1. monoclinic SnTe3 (P2_1/m): r2SCAN+rVV10 G 17 GPa, E 40 GPa
2. tetragonal Hf3Si2 (P4/mbm): DFT (PBEsol) G 101 GPa, E 248 GPa
3. tetragonal CaRhH2 (P4/mmm): DFT (r2SCAN) G 43 GPa, E 112 GPa
4. SrPd4Pb2 (I4/mcm): DFT (r2SCAN) G 18 GPa, E 51 GPa
5. rhombohedral Mn3Fe2 (R-3m): DFT (r2SCAN) G 55 GPa, E 139 GPa
6. Cu4TiTe4 (I-42m): DFT (r2SCAN) G 28 GPa, E 73 GPa
7. triclinic Cu8Ga7IrO16 (P1): DFT (r2SCAN) G 34 GPa, E 91 GPa
8. rhombohedral CaMgTi2O6 (R3): r2SCAN+U G 79 GPa, E 203 GPa
9. tetragonal CuGa2Te4 (I-42m): r2SCAN+rVV10 G 17 GPa, E 45 GPa
10. orthorhombic Pt4Si (Cmmm): DFT (r2SCAN) G 70 GPa, E 192 GPa
11. triclinic Bi3SiS6 (P-1): r2SCAN+rVV10 G 15 GPa, E 40 GPa
12. SrCuScTe3 (Cmcm): r2SCAN+rVV10 G 22 GPa, E 58 GPa
13. tetragonal Cu2BeSnTe4 (I-4): DFT (r2SCAN) G 27 GPa, E 70 GPa
14. orthorhombic Ba3AlO5 (Pnma): DFT (r2SCAN) G 32 GPa, E 85 GPa
15. α-ThSi2-type LaSi2: DFT (PBEsol) G 38 GPa, E 100 GPa
16. orthorhombic NbPdTe5 (Pnma): r2SCAN+rVV10 G 16 GPa, E 41 GPa
17. hexagonal Lu5Pb3 (P6_3/mcm): DFT (r2SCAN) G 46 GPa, E 113 GPa
18. ErTa2N4 (Cmcm): DFT (r2SCAN) G 168 GPa, E 418 GPa
19. trigonal MnPt2Se6 (P-31m): r2SCAN+rVV10 G 25 GPa, E 62 GPa
20. monoclinic RbTaO3 (C2/m): DFT (r2SCAN) G 29 GPa, E 78 GPa
21. dolomite-type BaTi(BO3)2 (R-3): DFT (r2SCAN) G 47 GPa, E 124 GPa
22. tetragonal Ni2PtGa (P4/mmm): DFT (r2SCAN) G 91 GPa, E 239 GPa
23. orthorhombic Sm2ZnGa3 (Fmmm): DFT (r2SCAN) G 44 GPa, E 111 GPa
24. rhombohedral Zr4MoC5 (R-3m): DFT (r2SCAN) G 178 GPa, E 433 GPa
25. monoclinic Nb2Te2Se (P2_1/m): r2SCAN+rVV10 G 22 GPa, E 55 GPa
26. triclinic RhZr7Ge8O32 (P1): DFT (r2SCAN) G 83 GPa, E 220 GPa
27. orthorhombic Gd4Mo4O11 (Pbam): DFT (r2SCAN) G 72 GPa, E 191 GPa
28. sulvanite Cu3VS4 (P-43m): DFT (r2SCAN) G 28 GPa, E 70 GPa
29. rhombohedral BiSb3 (R-3m): r2SCAN+rVV10 G 25 GPa, E 61 GPa
30. orthorhombic Gd3RuO7 (Cmc2_1): DFT (r2SCAN) G 74 GPa, E 188 GPa
31. Y4BCl5 (C2/m): r2SCAN+rVV10 G 24 GPa, E 59 GPa
32. cubic Ho2MgTe4 (Fd-3m): r2SCAN+rVV10 G 15 GPa, E 41 GPa